Calculations on Ca2PdZn2 in Immm with PET-OMat-S (machine-learned potential) (remark: without LO-TO splitting) yield a maximum zone-center phonon frequency (no LO-TO splitting) of 207 cm-1.